## ordered Ge₀.₅Si₀.₅O₂ (space group Cmmm, No. 65), [100] axis strained uniaxially by +2%
GGA-PBE results
static dielectric constant ε_0: 14.5

## defect chalcopyrite HgAl₂Se₄ (space group I4̄, No. 82), -3% biaxial strain parallel to (110)
GGA-PBEsol results
remark: doubtful
static dielectric constant ε_0: 11.6